Calculated properties

* orthorhombic Ag3 Cu1 In1 (space group Pnma, orthorhombic): PET-OMAD-S (machine-learned potential) (remark: without LO-TO splitting) highest zone-center phonon 194 cm-1